Calculations on hole carriers in Sr2LaNbO6 (#14) with r2SCAN + SOC (remark: The holes are so heavy that they may hop rather than move in bands, which the calculation assumes) yield a thermoelectric power (TEP) at 900 K with doping of 1e+18 per cubic centimetre of 855 μV/K, a thermoelectric power (TEP) at 900 K with doping of 1e+19 per cubic centimetre of 657 μV/K, a thermoelectric power (TEP) at 900 K with doping of 1e+20 per cubic centimetre of 458 μV/K and a thermoelectric power (TEP) at 900 K with doping of 1e+21 per cubic centimetre of 260 μV/K. When SiC (R3m) is measured, the static permittivity is 9.7 (15R, in the basal plane). With DFT (r2SCAN), we obtain for 15R-SiC a static k value of 10. With r2SCAN + SOC, we obtain for conduction-band electrons in MgHgTe2 (#31) a maximum PF/τ at 300 K of 1.3 ×10¹⁰ W/(m K² s), a maximum PF/τ at 600 K of 3.4 ×10¹⁰ W/(m K² s) and a maximum PF/τ at 900 K of 8.3 ×10¹⁰ W/(m K² s). With r2SCAN + SOC, we obtain for Ba4PdO6 (R-3c) an a-axis Seebeck coefficient αa (undoped, T = 900 K) of 369 μV/K and a c-axis Seebeck coefficient αc (undoped, T = 900 K) of 515 μV/K. Calculations on conduction-band electrons in Bi2Sn4Se7 (#12) with HSE06 + SOC yield a thermoelectric power (TEP) at 300 K with doping of 1e+18 per cubic centimetre of -60 μV/K, a thermoelectric power (TEP) at 300 K with doping of 1e+19 per cubic centimetre of -73 μV/K, a thermoelectric power (TEP) at 300 K with doping of 1e+20 per cubic centimetre of -104 μV/K and a thermoelectric power (TEP) at 300 K with doping of 1e+21 per cubic centimetre of -9 μV/K. With DFT (r2SCAN), we obtain for PrCrGe3 (#194) a dν/dP of the highest-wavenumber mode of 7.1 cm-1/GPa, a −d ln ω_max/d ln V of 2.02, a minimum phonon Gruneisen parameter with a low-frequency cutoff of 50 cm-1 of 1.0 and a K0 of 80 GPa. With r2SCAN + SOC, we obtain for hole carriers in Sr3Ga3N5 (#2) a thermoelectric power (TEP) at 300 K with doping of 1e+18 per cubic centimetre of 602 μV/K, a thermoelectric power (TEP) at 300 K with doping of 1e+19 per cubic centimetre of 405 μV/K, a thermoelectric power (TEP) at 300 K with doping of 1e+20 per cubic centimetre of 218 μV/K and a thermoelectric power (TEP) at 300 K with doping of 1e+21 per cubic centimetre of 65 μV/K. With DFT (r2SCAN), we obtain for K3O(NO2) (#108) a conduction-band Fröhlich electron–phonon coupling constant of 5.97, a valence-band Fröhlich constant of 3.33, a polaron binding energy for holes of 110 meV and an average LO phonon energy of 31 meV.